Crystal & Space group & Case & Functional & Result \\
\hline
YCuZnAs2 & No. 156 & - & HSE06 & computed minimum direct energy gap 1.17 eV \\
half-Heusler LuPtSb & F-43m & temperature: 300, bands: hse06, doping: 19 & Boltzmann transport with scattering in proportion to the density of states (r2SCAN's bands fitted to HSE06's, with spin-orbit coupling) & thermopower at n = 10¹⁹ cm⁻³ and T = 300 K with a scattering rate proportional to the density of states 14 uV/K; thermopower at 300 K for 10¹⁹ cm⁻³ hole doping with a scattering rate proportional to the density of states 111 uV/K \\